DFT results

At the DFT-LDA level, tetragonal Pd3Bi2AlBr2 (I-4m2) (in the unit cell of Pd3Bi2AlI2) shows a density of states N(E) averaged over approximately E_F ± 0.2 eV of 0.341 states/eV per atom.

According to rev-vdW-DF2, MgSnZn2O4 (Cm) (+4.5% uniaxial strain along [001]) has an energy difference ΔE with respect to the unstrained lattice of 4.444 meV/atom and a uniaxial stress σ (positive in tension) of 2.442 GPa.

At the GGA-PBE level, rock-salt yttrium monoarsenide (Fm-3m) shows a density of states N(E) averaged over approximately E_F ± 0.2 eV of 0.110 states/eV per atom, a Hill-averaged shear modulus G_H of 52.14 GPa, an E_VRH of 127.4 GPa, an elastic modulus C11 of 179.8 GPa, an elastic modulus C12 of 24.62 GPa and an elastic modulus C44 of 39.75 GPa.

At the GGA-PBE level, a 2D slab of In5GaTe2Se4 (biaxial in-plane strain ε = +3%) shows a hole effective mass (harmonic mean over directions) of 2.671 m0.